Computed values

DFT-r2SCAN gives Al$_3$OsLu$_2$ (P6$_3$/mmc) a magnetic moment per atom of 0.00 μB per atom.
r²SCAN+U predicts that Mo$_{11}$Ta$_{12}$CuO$_{48}$ (Fmmm) (remark: the magnetic order is undecided) has a magnetic moment per atom of 0.04 μB per atom.
DFT-r2SCAN predicts that NaAlTe2 (I4/mcm) has a magnetic moment per atom of 0.00 μB per atom.
r²SCAN+rVV10 predicts that SnOs$_2$Sc$_4$Ba (P4mm) has a magnetic moment per atom of 0.00 μB per atom.
r²SCAN+rVV10 gives GdMg3Be(BF4)7F4 (P1) (remark: the magnetic order is undecided) a magnetic moment per atom of 0.16 μB per atom.
r²SCAN+D4 gives NbTeBr (C2/m) a magnetic moment per atom of 0.00 μB per atom.
r²SCAN+U gives W$_7$TiY$_7$SiO$_{32}$ (P1) (remark: the magnetic order is undecided) a magnetic moment per atom of 0.06 μB per atom.
r²SCAN+rVV10 predicts that TiScSb (P4/nmm) has a magnetic moment per atom of 0.00 μB per atom.
r²SCAN+rVV10 gives Hf$_3$MnSe$_7$ (Pnma) a magnetic moment per atom of 0.00 μB per atom.
r²SCAN+rVV10 predicts that ordered NaSn$_{0.5}$Ge$_{0.5}$P (Pm) has a magnetic moment per atom of 0.00 μB per atom.
r²SCAN+rVV10 gives Ag$_{42}$Rb$_5$ (P4/mmm) a magnetic moment per atom of 0.00 μB per atom.
HSE06+D3 predicts that ordered Hg$_{0.125}$Cd$_{0.875}$Te (F$\bar{4}$3m) has a magnetic moment per atom of 0.00 μB per atom.
DFT-PBEsol gives Os$_2$HfSc (Fm$\bar{3}$m) a magnetic moment per atom of 0.00 μB per atom.
DFT-r2SCAN gives Ti$_6$InO$_4$N$_4$ (P2$_1$/m) a magnetic moment per atom of 0.00 μB per atom.
r²SCANh predicts that Sn$_8$Al$_{15}$SbO$_{32}$ (P1) has a magnetic moment per atom of 0.00 μB per atom.
r²SCAN+rVV10 gives Ba3O2 (R-3m) a magnetic moment per atom of 0.00 μB per atom.
DFT-PBEsol gives Ho2ScRu2Si3 (Cmcm) (remark: 4f moments left out) a magnetic moment per atom of 0.00 μB per atom.
DFT-r2SCAN gives Mn$_2$Gd$_2$O$_7$ (P2$_1$) (remark: the magnetic order is undecided) a magnetic moment per atom of 0.59 μB per atom.
DFT-r2SCAN predicts that BaNb2O4 (Pbcn) has a magnetic moment per atom of 0.00 μB per atom.
DFT-r2SCAN gives M-Nb$_2$O$_5$ (I4/mmm) a magnetic moment per atom of 0.00 μB per atom.
r²SCAN+rVV10 gives MgCuAgSiTe$_4$ (Pc) a magnetic moment per atom of 0.00 μB per atom.
DFT-r2SCAN gives Ti$_4$Sr$_4$O$_{11}$ (Amm2) (remark: the magnetic order is undecided) a magnetic moment per atom of 0.10 μB per atom.
Experiment gives Fe2B (I4/mcm) a saturation moment per atom of 1.27 μB (0 K, absolute saturation). DFT-r2SCAN gives Fe$_2$B (Fddd) a magnetic moment per atom of 1.57 μB per atom.
DFT-r2SCAN gives Zr32Au14C16PS (Amm2) a magnetic moment per atom of 0.00 μB per atom.
r²SCAN-L predicts that PbPt4Te3 (Pm) has a magnetic moment per atom of 0.00 μB per atom.
DFT-r2SCAN predicts that W$_4$Nb$_9$NaSe$_2$ (P4/mmm) has a magnetic moment per atom of 0.00 μB per atom.
DFT-r2SCAN predicts that Ti5Pt2AuC4 (P-3m1) has a magnetic moment per atom of 0.00 μB per atom.
DFT-r2SCAN gives GaCo$_3$Ta$_3$SiAs (P2$_1$2$_1$2$_1$) a magnetic moment per atom of 0.00 μB per atom.
DFT-r2SCAN gives Co$_7$Ge$_4$ (P6$_3$/mmc) a magnetic moment per atom of 0.56 μB per atom.
DFT-r2SCAN gives Cr$_3$Se$_4$ (Fd$\bar{3}$m) a magnetic moment per atom of 1.43 μB per atom.
DFT-r2SCAN gives In$_3$CdGeN$_5$ (P222$_1$) a magnetic moment per atom of 0.00 μB per atom.
DFT-HSE06 gives NbNaO$_3$ (Fddd) a magnetic moment per atom of 0.00 μB per atom.